PBEsol predicts that WOS (Cmmm) (-1% uniaxial deformation along [100]) has a longest distance from S to its first shell of neighbours of 2.372 Å and a mean transverse strain of 0.330 %. PBE+D3(BJ) predicts that NbW₃S₈ (Pmm2) ((010) plane strained biaxially by +1%) has a longest distance from S to its first shell of neighbours of 2.460 Å and a strain normal to the (010) plane of -0.259 %. rev-vdW-DF2 predicts that Ge2SSe (Pmn21) (-1% biaxial strain in the (010) plane) has a longest distance from S to its first shell of neighbours of 2.483 Å. r2SCAN+D3(BJ) predicts that TaW₃S₈ (Pmm2) has a longest distance from S to its first shell of neighbours of 2.449 Å. PBEsol gives Cd3ZnS2Se2 (Pm) (+2.4% biaxial strain in the (001) plane) a longest distance from S to its first shell of neighbours of 2.579 Å and a strain normal to the (001) plane of -2.012 %. PBE predicts that emplectite (CuBiS₂) ((001) plane strained biaxially by +3.6%) has a longest distance from S to its first shell of neighbours of 2.620 Å. PBE+D3(BJ) predicts that W₃MoS₄Se₄ (Cm) ((100) plane strained biaxially by +1.6%) has a longest distance from S to its first shell of neighbours of 2.418 Å and a strain normal to the (100) plane of -0.576 %. r²SCAN predicts that Ti₅S₈ (C2/m) ((001) plane strained biaxially by +1.2%) has a longest distance from S to its first shell of neighbours of 2.510 Å and a strain normal to the (001) plane of -0.563 %. PBE+D3(BJ) predicts that Ti₂Sn₃S₁₀ (C2/m) (+0.75% uniaxial deformation along [010]) has a longest distance from S to its first shell of neighbours of 2.626 Å and a mean transverse strain of -0.200 %. r²SCAN gives Zn3SSe2 (Cmc21) (-1.5% biaxial strain in the (100) plane) a longest distance from S to its first shell of neighbours of 2.329 Å and a strain normal to the (100) plane of 1.277 %. PBE predicts that Cd7S3Se2Te2 (Imm2) (-0.5% biaxial strain in the (010) plane) has a longest distance from S to its first shell of neighbours of 2.608 Å and a strain normal to the (010) plane of 0.459 %. PBE+D3(BJ) gives demicheleite-(Br) (bismuth sulfobromide) a longest distance from S to its first shell of neighbours of 2.729 Å. r2SCAN+D3(BJ) gives HfSn₃S₈ (C2/m) ((100) plane strained biaxially by +1%) a longest distance from S to its first shell of neighbours of 2.597 Å and a strain normal to the (100) plane of -0.718 %. PBE+D3(BJ) predicts that Sb₄S₄BrI₃ (Pm) (-0.5% uniaxial deformation along [001]) has a longest distance from S to its first shell of neighbours of 2.688 Å and a mean transverse strain of 0.114 %. r2SCAN+D3(BJ) predicts that Ta₂WMoS₈ (Pmm2) ((010) plane strained biaxially by -3%) has a longest distance from S to its first shell of neighbours of 2.438 Å and a strain normal to the (010) plane of 0.694 %. PBE predicts that HfW₃S₄O₄ (Cmmm) ((001) plane strained biaxially by -0.75%) has a longest distance from S to its first shell of neighbours of 2.468 Å and a strain normal to the (001) plane of 0.658 %.